Computed values

At the PBEsol+D3 level, AlIn3Br12 (C2) (remark: doubtful: it includes the strain energy of another functional's geometry) shows an energy relative to the composition-weighted average of InBr₃ and AlBr₃ in their C2/m forms of 3.418 meV atom⁻¹.